clean monoclinic HfO2(-111) surface, surface Hf atom (bonded to 6 O, and to Cl of the adsorbate; 1.3 Å below the adsorbate-free surface's top heavy atom; one of 4 alike) beside reacted PCl3 (split into Cl2P (on Hf and O) and Cl (on Hf)), coverage 0.76 per nm² by r²SCAN+rVV10 (remark: other products may be lower) -> smallest bonded Hf–O distance 2.04 Å, d_max(Hf–O) 2.19 Å, length of the Hf-Cl bond to the adsorbed species 2.62 Å